First-principles data

U2Zr3Sn4 in P63/mcm, hexagonal | r2SCAN | V/N: 23.6 A^3/atom
Rb2KInF6 in I4/m, tetragonal | r2SCAN | low-frequency dielectric constant: 7.7